First-principles data

Task: estimate the r2SCAN result for substitutional tin on an titanium site in a-Ti$_{47}$N$_{33}$O$_{20}$ (mean of the per-site values) (remark: not checked against measurements; a learned potential made the glass; some hops don't start from their lowest state; sites were chosen for an easy hop of the host's atom).
Answer: migration barrier into a neighboring Ti vacancy 0.56 eV